Calculated properties

* SrZrP2O8 in C2/m, #12, same cell size and shape as SrZrAs2O8: TM calculated minimum direct band gap 3.948 eV